## As1 Ba1 F1 Zn1 [P4/nmm], uniaxially strained by -0.8% along [100]
GGA-PBEsol results
ΔE vs. the undeformed cell: 0.397 meV per atom
uniaxial tensile stress (negative in compression): -0.774 GPa

## S1 Se1 Zn2 [P3m1], uniaxially strained by -1.5% along [11-20]
Stillinger-Weber (force field) results
ΔE vs. the undeformed cell: 1.280 meV per atom
uniaxial tensile stress (negative in compression): -1.286 GPa

## In7GaAs8 [Pm], -0.75% biaxial strain in the (001) plane
MACE-MPA-0 (machine-learned potential) results
ΔE vs. the undeformed cell: 1.085 meV per atom
average in-plane normal stress (+ tensile, − compressive): -0.806 GPa

## Co2 Fe3 Ni1 [P2/m], +2% (100) biaxial strain
GGA-PBE results
remark: doubtful
ΔE vs. the undeformed cell: 8.475 meV per atom

## Bi2 Se3 [Pnma], (010) in-plane biaxial strain of -4.5%, no out-of-plane cell relaxation
DFT-LDA results
ΔE vs. the undeformed cell: 33.97 meV per atom
average in-plane normal stress (+ tensile, − compressive): -5.244 GPa

## Ga2 O4 Sn1 [Ama2], [001], [100] shear strain component = +4.5%
GGA-PBEsol results
ΔE vs. the undeformed cell: 3.195 meV per atom
τ: 1.547 GPa

## corundum-type Ga₂O₃, uniaxially strained by -1.2% along [0001]
GFN1-xTB (tight binding) results
ΔE vs. the undeformed cell: 0.874 meV per atom
uniaxial tensile stress (negative in compression): -2.216 GPa

## 2H-SiC, -1.5% (0001) biaxial strain
CHGNet 0.3.0 (machine-learned potential) results
ΔE vs. the undeformed cell: 4.956 meV per atom
average in-plane normal stress (+ tensile, − compressive): -6.128 GPa